Computed values

Formula, Symmetry, Method, Result
AlGa₃Ru₄, No. 47, r2SCAN meta-GGA, (ρλ)_max (worst transport axis) 7.83 ×10⁻¹⁶ Ω m²
Bi₂RuSc₆, No. 189, r2SCAN meta-GGA, compression modulus 74 GPa
C5H9N2NaO6, P-1, HSE06 hybrid DFT, computed energy band gap 2.96 eV
WTa, No. 67, r2SCAN meta-GGA, cell volume per atom 16.8 Å3/atom
CsUTe2Cl, P21/m, r2SCAN+rVV10, E_form -1.48 eV/atom
V₂NbSi₆, No. 21, r2SCAN meta-GGA, "real relative permittivity (n² − k²) at 633 nm 17; optical dielectric constant (imaginary part, 633 nm) 24"
AlGaCu₂Y, No. 129, r2SCAN meta-GGA, 4d-projected electron count per Y site in the occupied bands 2.1; mean energy of the filled yttrium 4d states measured from the Fermi level -2.21 eV; 3d-projected electron count per Cu site in the occupied bands 9.7; mean energy of the filled copper 3d states measured from the Fermi level -3.45 eV; 4s-projected electron count per Ga site in the occupied bands 1.3; mean energy of the filled gallium 4s states measured from the Fermi level -6.69 eV
SnAu₃Y₄, No. 25, r2SCAN meta-GGA, 4d-projected electron count per Y site in the occupied bands 2.0; mean energy of the filled yttrium 4d states measured from the Fermi level -2.23 eV; 5d-projected electron count per Au site in the occupied bands 9.5; mean energy of the filled gold 5d states measured from the Fermi level -5.08 eV; 5s-projected electron count per Sn site in the occupied bands 1.4; mean energy of the filled tin 5s states measured from the Fermi level -7.61 eV
CoSbF₅, No. 15, r2SCAN+U, cell volume per atom 13.4 Å3/atom
Ga₂AuY₂, No. 12, r2SCAN meta-GGA, compression modulus 87 GPa
PaMgRb₂Se₄, No. 10, r2SCAN+rVV10, ⟨q_Bader⟩(Rb) 0.78 e; ⟨q_Bader⟩(Mg) 1.69 e; ⟨q_Bader⟩(Pa) 2.12 e; ⟨q_Bader⟩(Se) -1.34 e
Pd₆GeSi₂, No. 189, r2SCAN meta-GGA, reflectance at 450 nm 56 %; reflectance at 550 nm 55 %; reflectance at 633 nm 52 %; reflectance at 650 nm 52 %